film of hexagonal ZrNi3 (10-10) on GaSe (0001) [P63/mmc]
functional: r2SCAN+rVV10
remark: this method failed a lab check: work of separation
work of interfacial separation: 0.92 J m-2

Ba (110) in contact with Ta2C (01−11)
functional: r2SCAN+rVV10
work of separation (WoS): 1.67 J m-2
effective work of adhesion min(W_sep, 2γ_metal): 0.80 J m-2
contact angle θ: 0 °
metal–substrate distance: 2.79 angstrom

film of cubic TiC (100) on monoclinic MnPS3 (001)
functional: r2SCAN+rVV10
remark: this method failed a lab check: work of separation
work of interfacial separation: 0.46 J m-2

P42/nmc ZrO2(101) on I4/mmm Ba2PbO4(112)
functional: r2SCAN+rVV10
work of interfacial separation: 1.59 J m-2
shortest nearest-neighbour distance across the interface: 2.03 angstrom
interface dipole (ID): 1.52 eV

P63/mmc CrSb(0001) on P212121 BaSiO3(001)
functional: r2SCAN+rVV10
remark: this method failed a lab check: work of separation
work of interfacial separation: 0.93 J m-2

film of monoclinic InTaO4 (110) on cubic Gd2O3 (110)
functional: r2SCAN+rVV10
work of interfacial separation: 2.74 J m-2
shortest nearest-neighbour distance across the interface: 1.96 angstrom
interface dipole (ID): 2.01 eV

film of cubic CaO (100) on tetragonal Ga2AsP (001) [zincblende (100)]
functional: r2SCAN+rVV10
work of interfacial separation: 0.91 J m-2
shortest nearest-neighbour distance across the interface: 1.94 angstrom
interface dipole (ID): -2.78 eV

CoAl(110) on TaN(11−20) (ε-TaN structure)
functional: r2SCAN+rVV10
work of separation (WoS): 2.51 J m-2
effective work of adhesion min(W_sep, 2γ_metal): 2.51 J m-2
contact angle θ: 93 °
metal–substrate distance: 1.72 angstrom

Cmcm TaB(010) on P21/m HfTe3(001)
functional: r2SCAN+rVV10
work of interfacial separation: 2.78 J m-2
shortest nearest-neighbour distance across the interface: 2.76 angstrom
contact potential difference Φ(TaB) − Φ(HfTe3): -0.45 eV

Fm-3m NaCl(110) on Ibam Ba2ZnAs2(010)
functional: r2SCAN+rVV10
work of interfacial separation: 0.49 J m-2
shortest nearest-neighbour distance across the interface: 2.83 angstrom
interface dipole (ID): 0.32 eV

film of orthorhombic Y3TaO7 (110) on orthorhombic AgCu2PS4 (010)
functional: r2SCAN+rVV10
work of interfacial separation: 1.00 J m-2
shortest nearest-neighbour distance across the interface: 1.99 angstrom
interface dipole (ID): -1.10 eV

film of cubic Mo (100) on tetragonal Ba3SiO5 (001)
functional: r2SCAN+rVV10
remark: this method failed a lab check: work of separation
work of interfacial separation: 1.41 J m-2